Computed values

Formula; Case; Functional; Remark; Change in the vacuum energy level from the adsorbate-free to the adsorbate-covered surface [eV]
non-passivated (11-20) surface of 4H-SiC; intact adsorbed pyridine, adsorption density 0.93 nm⁻²; r2SCAN on r2SCAN+rVV10 geometries; -; -0.48
non-crystalline SiO2 carrying 4.1 fluorine atoms per nm² of surface; intact adsorbed Hf(MeCp)2Me(OMe), adsorption density 0.69 nm⁻²; r2SCAN on r2SCAN+rVV10 geometries; "one small patch, and a learned potential made the glass; the surface is metastable, as it has a lower form; partly dissociated, with a bond stretched by over 18%"; -0.95
hydroxylated wurtzite ZnO(10-10), with 3.0 terminal OH, 3.0 bridging OH and 3.0 H2O per nm²; adsorbed product of the step O-H* + Sn(NMe2)4 → O-Sn(NMe2)3* + HNMe2, coverage 0.75 per nm²; r2SCAN on r2SCAN+rVV10 geometries; the product may have lower forms; -0.03
pristine (110) facet of rutile-type SnO2; reacted HCOOH (split into CHO2 (on Sn) and H (on O)), adsorption density 0.78 nm⁻²; r2SCAN on r2SCAN+rVV10 geometries; other products may be lower; -0.70
clean silicon (111) surface with its 2×2 adatom–rest-atom reconstruction; reacted CO (inserted into a surface Si-Si bond), adsorption density 0.65 nm⁻²; r2SCAN on r2SCAN+rVV10 geometries; "the real surface's full reconstruction is left out; other products may be lower"; 0.20
bare, unpassivated (110) InAs; adsorbed product of the step H2 → H* + H* (H2 dissociates at a bond to H), adsorption density 0.64 nm⁻²; r2SCAN on r2SCAN+rVV10 geometries; the product may have lower forms; 0.01
amorphous HfO2 with a surface OH density of 6.7 nm⁻²; intact adsorbed AlHMe2, adsorption density 0.84 nm⁻²; r2SCAN on r2SCAN+rVV10 geometries; one small patch, and a learned potential made the glass; 0.29
bare a-Al2O3; reacted CF2 (split into CF (on Al and O) and F (on Al)), adsorption density 0.90 nm⁻²; r2SCAN on r2SCAN+rVV10 geometries; "one small patch, and a learned potential made the glass; other products may be lower"; 0.41
hydroxylated β-Ga2O3(010), with 5.8 terminal OH and 5.8 bridging OH per nm²; adsorbed product of the step O-H* + WF6 → O-WF5* + HF, coverage 0.73 per nm²; r2SCAN on r2SCAN+rVV10 geometries; the product may have lower forms; 0.73
bare β-Si3N4(0001); reacted GeH4 (split into GeH3 (on N and Si) and H (on Si)), coverage 0.67 per nm²; r2SCAN on r2SCAN+rVV10 geometries; "the surface is metastable, as it has a lower form; other products may be lower"; -0.57
bare, unpassivated (110) GaAs; intact adsorbed O2, adsorption density 0.74 nm⁻²; r2SCAN on r2SCAN+rVV10 geometries; a bond of the surface opens; 0.05
zinc-blende ZnS(110), with one H2S for each top Zn, a third of them split into SH and H; adsorbed product of the step S-H* + ZnEt2 → S-ZnEt* + C2H6, coverage 0.82 per nm²; r2SCAN on r2SCAN+rVV10 geometries; "the surface is metastable, as it has a lower form; the product may have lower forms"; 0.38
bare, unpassivated (111) Cu2O; reacted AlEt3 (split into C4H10Al (on Cu and O) and C2H5O (with O from the slab, with no bond to the surface)), adsorption density 0.81 nm⁻²; r2SCAN on r2SCAN+rVV10 geometries; "another termination may be more stable; the surface is metastable, as it has a lower form; other products may be lower"; -1.01
bare, unpassivated (10-10) GaN; intact adsorbed PH3, adsorption density 1.01 nm⁻²; r2SCAN on r2SCAN+rVV10 geometries; -; -0.84
bare, unpassivated (110) InP; adsorbed product of the step InMe3 → InMe2* + Me*, adsorption density 0.68 nm⁻²; r2SCAN on r2SCAN+rVV10 geometries; the product may have lower forms; -0.35
bare anatase-phase TiO2 (101) substrate; intact adsorbed hexafluorobutadiene, adsorption density 0.86 nm⁻²; r2SCAN on r2SCAN+rVV10 geometries; at best metastable, as a reacted form is lower; -0.62